First-principles data

- BaAgP (P63/mmc), (11-20) surface, 6.6 Å film: r2SCAN conduction band minimum below the vacuum level 3.25 eV
- Ag4InBi (F-43m), neutral Bi-on-Ag antisite, 24-atom cell, from the pure elements: r2SCAN defect formation energy 0.65 eV
- trigonal ZrNb3V8 (No. 156), Fe(V) (site 2 of 4), 1 in 24: r2SCAN energy of substitution -0.49 eV
- orthorhombic TiWSi (No. 62), neutral Vac(Si), 24-atom cell, from the pure elements: r2SCAN defect formation energy 3.76 eV
- tetragonal Pt3Cu2Al10 (No. 139), neutral H(i), 30-atom cell, from the pure elements: r2SCAN defect formation energy 0.65 eV
- stannite Cu2CdSiTe4, Mn(Cu), 1 in 8: PET-OMat-S (machine-learned potential) energy of substitution 0.58 eV
- linzhiite (FeSi2), (1 1 0) surface, 11.4 Å film: optB86b-vdW computed bandgap 0.00 eV; vs measured: bulk FeSi2 (Cmce): band gap 0.87 eV (direct, optical absorption)
- tetragonal Hf2Zr3C2N3 (No. 139): r2SCAN+SOC (remark: doubtful: it includes the strain energy of another functional's geometry) ΔEf -1.65 eV per atom